First-principles data

Formula	Space group	Case	Method	DOS near EF (about ±0.4 eV) [states/eV per atom]
Pt2Al	Pnma	-	r2SCAN-L	0.361
Ge6Si5C3	Cm	at 4 GPa	GFN1-xTB (tight binding)	0.091